{"formula": "CdSnO3", "sg": "P21/m", "case": "-1.5% uniaxial strain along [010]", "xc": "r2SCAN+D3(BJ)", "strain energy [meV per atom]": 1.942, "uniaxial stress σ (positive in tension) [GPa]": -2.814}